Simulation summary

* tetragonal Rh3V2Zn (#123): DFT-r2SCAN largest local spin moment inside an integration sphere 0.96 μ_B
* orthorhombic Cl3FeK (#62): r2SCAN+U largest local spin moment inside an integration sphere 3.57 μ_B, avg. spin splitting (VBM − 1 eV to VBM) 0.001 eV, splitting between spin-up and spin-down bands averaged over the bottom 1 eV of empty states 0.00 eV, stabilization energy of the best altermagnetic state over the best competing magnetic state 0.0 meV per magnetic atom; vs lab value: ordered moment = 4.1 μB (for Fe, 4.2 K, neutron diffraction)
* monoclinic Ba8Cr3N8 (#12): DFT-r2SCAN largest local spin moment inside an integration sphere 1.46 μ_B
* monoclinic Cl8CuMn3 (#12): r2SCAN+U+rVV10 largest local spin moment inside an integration sphere 4.48 μ_B
* trigonal CeCl2GeY (#156): r2SCAN+rVV10 largest local spin moment inside an integration sphere 1.01 μ_B
* triclinic F6Hg2Tc (#2): DFT-r2SCAN largest local spin moment inside an integration sphere 1.70 μ_B
* Ag2PtF8 (C2/m): DFT-r2SCAN largest local spin moment inside an integration sphere 0.49 μ_B
* tetragonal Ga2MnV (#123): DFT-r2SCAN largest local spin moment inside an integration sphere 3.37 μ_B